| Compound | Symmetry | Functional | Remark | Result |
|---|---|---|---|---|
| triclinic WMoRuCo$_5$ | P1 | HSE06 hybrid DFT | doubtful: it includes the strain energy of another functional's geometry | E$_f$ 0.48 eV/atom |
| monoclinic Sc$_4$S$_2$TeSeCl$_4$ | Cm | rev-vdW-DF2 | - | V/N 24.7 A^3/atom |